DFT results

HfC [Fm-3m], diffusion of interstitial fluorine, host C pushed off its site and replaced by F in the relaxed initial state | PBEsol on rescaled r2SCAN geometries (remark: not checked against measurements; reaching this path from the most stable site may cost more) | migration barrier for 3D diffusion without ZPE correction: 2.91 eV | ZPE-corrected 3D migration barrier (ZPE from r2SCAN): 2.93 eV